DFT results

Compound & Space group & experimental value & Method & K_0 [GPa] \\
\hline
orthorhombic CdP₂Si & Pna2₁ & CdP2Si (chalcopyrite, I-42d): bulk modulus = 97 GPa & DFT (r2SCAN) & 82 \\